[MACE-MPA-0 (machine-learned potential)] ZrSiS [Cmme], neutral Zr vacancy, under +1.6% of biaxial strain in the (110) plane, 24-atom cell, from the pure elements: energy of formation = 4.16 eV
[r²SCAN] CuPt-ordered GaP₀.₅As₀.₅, neutral As on the P site, supercell size: 28 atoms, reference: pure elements (remark: doubtful: it includes the strain energy of another functional's geometry): energy of formation = 0.00 eV
[WC] Ga₅BAs₆ [#25], neutral Ga vacancy (site 3 of 3), supercell size: 24 atoms, reference: pure elements (remark: doubtful: it includes the strain energy of another functional's geometry): energy of formation = 2.61 eV
[RPBE] CoSbS [P213], neutral S-on-Sb antisite, 24-atom cell, from the pure elements (remark: doubtful: it includes the strain energy of another functional's geometry): energy of formation = -0.07 eV
[LDA] ordered Zr₀.₅Ti₀.₅N [#166], neutral O interstitial, supercell size: 32 atoms, reference: pure elements: energy of formation = 0.44 eV
[GGA-PBEsol] LiTi2O4 [I41/amd], neutral Li-on-Ti antisite, 28-atom cell, from the pure elements: energy of formation = 1.07 eV
[r²SCAN] CeOS [P3m1], neutral Ce vacancy (4-fold site), 36-atom cell, from the pure elements (remark: doubtful: it includes the strain energy of another functional's geometry): energy of formation = 8.27 eV
[vdW-DF] Ta6CN2 [P312], neutral N vacancy (site 1 of 2), 27-atom cell, from the pure elements (remark: doubtful: it includes the strain energy of another functional's geometry): energy of formation = 3.82 eV